r²SCAN+rVV10 run on Y3Cu2 (space group P4/mbm) (remark: the magnetic order is undecided) finished: magnetic moment = 0.1 μB/atom
HSE06 hybrid DFT run on perovskite TbRhO3 (remark: 4f levels left out) finished: theoretical bandgap energy = 2.6 eV
r2SCAN meta-GGA run on Li2RuO3 (space group C2/m), (021) surface finished: γ_surf = 1.2 J/m²
r²SCANh run on CuIn3Sb2Te2 (space group P-4m2) finished: formation energy = -0.3 eV/atom
r2SCAN meta-GGA run on MgNi5As2 (space group Immm) finished: phonon-limited resistivity at room temperature along the most conductive direction (r2SCAN, with any spin-orbit correction) = 35.25 μΩ-cm
HSE06 hybrid DFT run on Ag2HgSiSeS3 (space group Cm) finished: formation energy = -0.4 eV/atom
r²SCAN+rVV10 run on KBaSb (space group P-62m) finished: magnetic moment = 0.0 μB/atom
Boltzmann equation in r²SCAN run on Ga2GeTe (space group I-42d) finished: wave-like tunneling fraction of the lattice thermal conductivity at room temperature from the Boltzmann transport equation with r2SCAN = 1.53 %, κ_L,max/κ_L,min at room temperature (r2SCAN, BTE) = 1.10, lowest directional κ_L at room temperature (r2SCAN, phonon BTE) = 9.20 W/mK, mean relative phonon linewidth at room temperature (BTE, r2SCAN) = 0.93 %, orientationally averaged κ_lat at room temperature from r2SCAN = 9.8 W/mK
r²SCAN+rVV10 run on Sr4InO5 (space group I4) finished: formation energy = -2.6 eV/atom
HSE06 hybrid DFT run on Ca2LaTaO6 (space group Pc) finished: HSE06 lattice thermal conductivity in the a direction at room temperature from the phonon BTE = 1.63 W/mK, phononic thermal conductivity κ_ph parallel to the crystallographic b axis at room temperature from the BTE at the HSE06 level = 1.57 W/mK, phonon thermal conductivity along c at room temperature from Boltzmann transport calculations with the HSE06 hybrid functional = 1.65 W/mK, κ-weighted median phonon MFP (HSE06, BTE, 300 K) = 19.7 nm, average isotopically pure lattice thermal conductivity at room temperature (BTE, HSE06) = 1.62 W/mK, HSE06-BTE ratio of four-phonon to total scattering for heat-conducting modes at room temperature = 22.0 %
r2SCAN meta-GGA run on Zr3RuO (space group Cmcm) finished: average volume per atom = 17 Å³/atom
r2SCAN meta-GGA run on Mg2Si2AsP3 (space group C2) finished: lattice thermal conductivity along the a axis at room temperature from the Boltzmann transport equation with r2SCAN = 19.08 W/mK, lattice thermal cond. κ_latt ∥ b (T = 300 K, r2SCAN, Boltzmann eq.) = 18.41 W/mK, lattice contribution to the c-axis thermal conductivity at room temperature from Boltzmann transport theory at the r2SCAN level = 21.04 W/mK, phonon mean free path at 50% cumulative lattice thermal conductivity at room temperature (BTE, r2SCAN) = 185.4 nm, r2SCAN-BTE orientationally averaged lattice thermal conductivity at room temperature in the isotopically pure limit = 20.21 W/mK, τ_4ph⁻¹/τ_tot⁻¹ for heat-carrying modes (r2SCAN-BTE, T = 300 K) = 6.5 %